Computed values

At the r2SCAN level, the Ta-doped (112̄4)[11̄00] symmetric tilt GB in hcp Ru (substitutional at the most open Ru site, one solute per 0.65 nm²) (remark: this method missed its lab check) shows a segregation energy from substitutional solution in bulk ruthenium (negative when the solute is bound) of -0.42 eV.